Simulation summary

WTi2ReS8 (P-6m2, hexagonal) ((0001) biaxial strain, ε∥ = +1.6%, ε⊥ = 0) was studied in PBE (remark: doubtful: the cells may be in different spin or electronic states, so their differences needn't come from the stated change), where its net magnetic moment μ equals 0.0 μB per atom.